r²SCAN+rVV10 predicts that Na8Si(SO4)6 (P-3) has a theoretical density of 2.68 g/cc, a signed distance to the hull of all other phases (positive above) of 32 meV atom⁻¹ and an atomisation energy per atom of 4.50 eV per atom. r²SCAN+U gives Sr4MnTi3O12 (Im-3m) a compression modulus of 189 GPa. a hydrogen-like model (on r²SCAN's band mass) predicts that interstitial Cu in Be3WN4 (Pmn21) (remark: a hydrogen-like estimate) has a donor ionization energy of 0.12 eV. r2SCAN gives a (210)-oriented surface of Ba7Ta8O24 (Pm-3m) a surface energy of 1.40 J m⁻². LDA predicts that a (131)-oriented surface of scandium digermanide (Cmcm) has a surface energy of 1.34 J m⁻². derived from a search for surface states (r²SCAN) predicts that BaHfN2 (P4/nmm) has a surface-to-bulk band gap ratio (semilocal DFT) of 78 %. r2SCAN gives Zr4Sb2O (I4/mmm) a theoretical density of 7.33 g/cc, a signed distance to the hull of all other phases (positive above) of 211 meV atom⁻¹, an atomisation energy per atom of 5.59 eV per atom and a N(EF) of 0.70 per eV per atom. r2SCAN gives a (10-11)-oriented surface of Ag16PdTa14WO48 (R-3) (remark: may be polar) a surface energy of 1.29 J m⁻². Experiment gives the (0001) surface of Re (P63/mmc) a work function of 5.59 eV (single crystal, (0001) face). r2SCAN gives a (0001)-oriented surface of hexagonal close-packed rhenium a work function Φ of 4.97 eV. r²SCAN+rVV10 predicts that Bi2InTe3 (P-3m1) has a magnetization M of 0.00 μ_B/atom. In experiments on MgAl2O4 (spinel, Fd-3m), the mean surface energy is 1.8 J/m² (surface enthalpy, derived indirectly, oxide melt solution calorimetry). r²SCAN+rVV10 predicts that a (110)-oriented surface of normal spinel magnesium aluminate has a surface energy of 2.26 J m⁻². r2SCAN gives SrAl2C2 (P6_3/mmc) a lowest antisite pair formation energy of 5.69 eV. RPBE predicts that Mn3Pd2 (C2/m) (remark: on (510)) has a zero-charge potential calculated with the RPBE functional of -0.36 V and a double-layer capacitance (RPBE) of 20.9 μF/cm². r2SCAN predicts that LiTi6Nb12C15S6 (P-31m) has a compression modulus of 116 GPa. r2SCAN gives HfAuIn (P-62m) a lowest antisite pair formation energy of 0.87 eV. r2SCAN gives the (001) surface of Na2Zr7N10 (P21/m) a valence band maximum below the vacuum level of 1.48 eV.